intermetallic TiCoAgCu (space group #216) by MS-PBEl => DOS near EF (about ±0.2 eV) 0.516 states/eV per atom, average Fermi velocity 3.824 10⁵ m/s, spin polarisation near the Fermi level 31.58 %, largest single-site spin moment (m_max) 1.605 Bohr magnetons
intermetallic Sc₂Pd₂AgAu (space group #38) by WC => atomic volume 17 Å³ per atom
zirconium telluride Zr₃Te (space group #221) by optB88-vdW (remark: doubtful) => average Fermi velocity 3.348 10⁵ m/s
C₉Si (space group #160) by PBEsol => formation energy per atom 0.3 eV atom⁻¹
NaLaSe2 (space group P-3m1) by LDA => calculated band gap 2.1 eV
magnesium mercury zinc selenide Mg₂HgZn₂Se₅ (space group #160) by r²SCAN+SOC => atomic volume 25 Å³ per atom
intermetallic Ti₂MoPd (space group #225) by r²SCAN => intrinsic resistivity at 300 K 12 micro-ohm cm
Ti₃N₄ (titanium(IV) nitride) (space group #166) by PET-OMAD-S (machine-learned potential) => atomic volume 10 Å³ per atom
ScRhZn4 (space group F-43m), -1.2% uniaxial strain along [001] by TASK => calculated minimum direct band gap 0.728 eV
Sn₃TeSeI₂ (space group #8) by OFR2 => mixing energy relative to Sn₃Se₂I₂ and Sn₃Te₂I₂ in the C2/m structure 2.256 meV/atom
ScInN2 (space group P2/m) by PBEsol => hole conductivity effective mass (directional harmonic mean) 0.597 m₀, GH 113.3 GPa, polycrystalline Young's modulus (Hill) 284.7 GPa, Poisson's ratio (Voigt–Reuss–Hill average) 0.257, longitudinal wave velocity of the polycrystalline aggregate 7.271 km s⁻¹
ordered Mo₀.₇₅W₀.₂₅O₃ (space group #8), +1.2% (001) biaxial strain by HSE06 => calculated minimum direct band gap 2.702 eV